With r²SCAN with spin–orbit coupling, we obtain for Au1 Ba1 La1 S3 (Cmcm, No. 63) an undoped electrical conductivity over relaxation time along the a axis at 900 K of 3.2e-05 ×10¹⁸ per Ω m s, an intrinsic σ/τ along b at 900 K of 1.3e-05 ×10¹⁸ per Ω m s and a σ_cc/τ at zero doping and T = 900 K of 1.3e-05 ×10¹⁸ per Ω m s.
With r²SCAN with spin–orbit coupling, we obtain for Bi1 Mn1 Se2 (R-3m, No. 166) a Bi orbital magnetic moment (spin quantization axis along c) of -0.011 μ_B, a Se orbital magnetic moment (spin quantization axis along c) of 0.013 μ_B, an orbital contribution to the Bi magnetic moment with spins oriented along the a axis of 0.010 μ_B and an orbital contribution to the Se magnetic moment with spins oriented along the a axis of 0.016 μ_B.
Calculations on Co2ZnSi (P4/mmm) with r²SCAN yield a D(E_F) of 0.29 per eV per atom and an unrenormalized Sommerfeld coefficient γ_0 of 2.76 mJ/(mol K²).
With r²SCAN, we obtain for Ir-193 Mossbauer data on Ir1 Mn3 Zr4 (P2/m, No. 10) an Ir quadrupole splitting of 0.56 mm/s, a principal EFG component V_zz at the Ir site of 3.48 ×10²¹ V/m² and a η_Q(Ir) of 0.53.
With r²SCAN, we obtain for NZP-type SrZr4(PO4)6 (T/K = 300) a Γ_4ph as a percentage of Γ_total for heat-carrying phonons of 15 and a percentage of κ_lat carried by phonon coherences of 41.
With r²SCAN, we obtain for Al3 Fe2 Mn1 (Pmmm, No. 47) a Fermi-level density of states of 0.39 per eV per atom.
Calculations on Co1 O14 S2 Tb2 Te2 (P-1, No. 2) (T/K = 300) with r²SCAN+U yield a Γ_4ph as a percentage of Γ_total for heat-carrying phonons of 7 and a percentage of κ_lat carried by phonon coherences of 11.
With HSE06 with spin–orbit coupling, we obtain for electrons in Sn5Se7 (C2/m) a 900 K Seebeck coefficient when doped to 1e+18 carriers per cubic centimeter of 8 uV/K, a 900 K Seebeck coefficient when doped to 1e+19 carriers per cubic centimeter of 7 uV/K and a 900 K Seebeck coefficient when doped to 1e+20 carriers per cubic centimeter of 2 uV/K.
With r²SCAN with HSE06 band edges, we obtain for interstitial H in Ba2VN3 (Cmce) (in the growth that favours it most) a defect formation energy with E_F halfway between the VBM and CBM of 0.39 eV.
Calculations on wurtzstannite Cu2HgGeS4 with GW (G₀W₀@r²SCAN) yield a calculated band-gap energy of 1.01 eV. In the lab, it shows a band gap of 1.6 eV (high-temperature orthorhombic).
With r²SCAN, we obtain for the 197Au Mössbauer spectrum of Mg7Au2In (I4/mmm) an Au quadrupole splitting of 0.11 mm/s, a principal EFG component V_zz at the Au site of 1.04 ×10²¹ V/m² and a η_Q(Au) of 0.00.
Calculations on N12 P6 Se1 Zn4 (I-43m, No. 217) (T/K = 300) with r²SCAN yield a 50% quantile of the κ_L-weighted phonon frequency distribution for a 100 nm grain size of 122 cm^-1 and a 90% quantile of the κ_L-weighted phonon frequency distribution for a 100 nm grain size of 444 cm^-1.
Calculations on Fe1 Ir1 Pd1 Rh1 (P4mm, No. 99) with r²SCAN yield a principal EFG component V_zz at the Ir site of 2.30 ×10²¹ V/m² and a η_Q(Ir) of 0.00.
With r²SCAN, we obtain for Au1 Sb3 Zr2 (P-4m2, No. 115) a principal EFG component V_zz at the Au site of 20.5 ×10²¹ V/m² and a η_Q(Au) of 0.00.
Calculations on CB electrons in Ge1 Te1 Zr1 (P4/nmm, No. 129) with HSE06 with spin–orbit coupling yield a 600 K Seebeck coefficient when doped to 1e+18 carriers per cubic centimeter of 0 uV/K, a 600 K Seebeck coefficient when doped to 1e+19 carriers per cubic centimeter of 0 uV/K and a 600 K Seebeck coefficient when doped to 1e+20 carriers per cubic centimeter of 1 uV/K.
With HSE06 with spin–orbit coupling, we obtain for Al1 Mn1 Si1 (Pnma, No. 62) a σ/τ (undoped, 900 K) of 0.00010 ×10¹⁸ per Ω m s.